First-principles data

Formula  Symmetry  Functional  Atomic volume [Å³ per atom]
NaCoSbO4  Imma  r2SCAN+U  12.1
Li2PtO2  Immm, No. 71  r2SCAN  10.5